We ran SG4 on Zr substituting for Y in CaYRh4Ge4 (space group P4/mmm) (1 in 4) and found that its density of states within about 0.4 eV of the Fermi level is 0.432 states/eV per atom.

We ran optPBE-vdW on V2Al3 (space group C2/m) (remark: doubtful: the average over energy may be far from the value at the Fermi level itself, and can even change the other way) and found that its density of states within about 0.4 eV of the Fermi level is 0.503 states/eV per atom.

When Ir-site Au in TiIrSi (space group Pnma) (1 in 8) is calculated with r2SCAN+SOC, the density of states within about 0.4 eV of the Fermi level is 0.601 states/eV per atom.

We ran rev-vdW-DF2 on RhNbSe2Te2 (space group Pm) and found that its density of states within about 0.4 eV of the Fermi level is 0.302 states/eV per atom.

We ran DFT-HSE06 on Al-site Ge (site 1 of 3) in WAl5 (space group P6322) (1 in 40) and found that its density of states within about 0.4 eV of the Fermi level is 0.164 states/eV per atom.

When Sn substituting for In in Sc2InAlC (space group P4/mmm) (1 in 6) is calculated with DFT-HSE06, the density of states within about 0.4 eV of the Fermi level is 0.233 states/eV per atom.

We ran HISS on Si-site Ge (next to 3 Mo and 3 Ti) in Ti5MoC4Si2 (space group P3m1) (1 in 8) and found that its density of states within about 0.4 eV of the Fermi level is 0.225 states/eV per atom.

When neutral Li in an interstitial position in CaB2NbO6 (space group R-3) (40-atom cell) is calculated with DFT-PBEsol, the density of states within about 0.4 eV of the Fermi level is 0.621 states/eV per atom.

We ran HISS on Ti-site Mn in Ti2Nb2GaC3 (space group P63/mmc) (25% Mn) and found that its density of states within about 0.4 eV of the Fermi level is 0.250 states/eV per atom, its spin polarisation near the Fermi level is -6.41 %, its net spin moment of the cell is 4.285 μB and its largest spin moment on one atom is 3.982 μB.

When Bi substituting for Si in Sr3Pd7Si2 (space group C2/m) (1 in 6) is calculated with r2SCAN+SOC, the density of states within about 0.4 eV of the Fermi level is 0.375 states/eV per atom.

When a neutral vacancy on the Mn sublattice in ZrMnPt2 (space group P4/mmm) (32-atom cell) is calculated with DFT-PBEsol, the density of states within about 0.4 eV of the Fermi level is 0.578 states/eV per atom, the spin polarisation near the Fermi level is -68.08 %, the net spin moment of the cell is 19.9 μB and the largest spin moment on one atom is 3.451 μB.

When Mg7TiH16 (space group Fm-3m) is calculated with DFT-r2SCAN, the density of states within about 0.4 eV of the Fermi level is 0.051 states/eV per atom and the largest spin moment on one atom is 0.940 μB.

When Ca3Ag8Ga (space group Cm) is calculated with r2SCAN+SOC, the density of states within about 0.4 eV of the Fermi level is 0.413 states/eV per atom.

When Ga-site Mg in D03 Fe3Ga (1 in 8) is calculated with DFT-r2SCAN, the density of states within about 0.4 eV of the Fermi level is 0.734 states/eV per atom, the spin polarisation near the Fermi level is -54.57 %, the net spin moment of the cell is 61.74 μB and the largest spin moment on one atom is 2.776 μB.

When a neutral vacancy on the Ni sublattice (5-fold site) in MgLa2Ni3Sb4 (space group P-4m2) (30-atom cell) is calculated with DFT (LDA), the density of states within about 0.4 eV of the Fermi level is 0.400 states/eV per atom.

We ran DFT-HSE06 on a neutral vacancy on the Ag sublattice (site 2 of 4) in Ag7Cu2 (space group C2/m) (36-atom cell) and found that its density of states within about 0.4 eV of the Fermi level is 0.240 states/eV per atom.

We ran DFT-PBEsol on Ta2Ti2Mo5 (space group Fmm2) and found that its density of states within about 0.4 eV of the Fermi level is 0.953 states/eV per atom and its energy of mixing from Ti4Mo5 and Ta4Mo5 in the Fmmm structure is 3.427 meV/atom.

When CoFe (space group P-3m1) is calculated with DFT-r2SCAN, the density of states within about 0.4 eV of the Fermi level is 0.444 states/eV per atom, the spin polarisation near the Fermi level is -46.71 % and the largest spin moment on one atom is 3.035 μB. In experiments on CoFe (CuZn type, Pm-3m), the ordered moment is 3 μB (for Fe, ordered state).

When a neutral O vacancy (next to 2 Al) in Ca2AlO4 (space group I4/mmm) (35-atom cell) is calculated with DFT-PBEsol, the density of states within about 0.4 eV of the Fermi level is 0.589 states/eV per atom.

When a neutral Ni-on-vanadium antisite defect in LaVNiP2 (space group I-4m2) (25-atom cell) is calculated with HSEsol, the density of states within about 0.4 eV of the Fermi level is 0.322 states/eV per atom, the spin polarisation near the Fermi level is 31.16 %, the net spin moment of the cell is 5.683 μB and the largest spin moment on one atom is 1.510 μB.

When SrPdPb3 (space group Fmm2) is calculated with DFT-PBEsol, the density of states within about 0.4 eV of the Fermi level is 0.383 states/eV per atom.

When a neutral Ge-on-Sn antisite defect (next to 1 Ge and 3 Sn) in Sn3Ge7Si2 (space group P3m1) (36-atom cell) is calculated with DFT-PBEsol (remark: doubtful), the density of states within about 0.4 eV of the Fermi level is 0.167 states/eV per atom.

When vanadium-site Ti (site 1 of 2) in V4Mo3 (space group R-3m) (1 in 16) is calculated with DFT (LDA), the density of states within about 0.4 eV of the Fermi level is 1.007 states/eV per atom.

When a neutral vacancy on the Sb sublattice in CsSnSb (space group C2/m) (36-atom cell) is calculated with BEEF-vdW, the density of states within about 0.4 eV of the Fermi level is 0.224 states/eV per atom.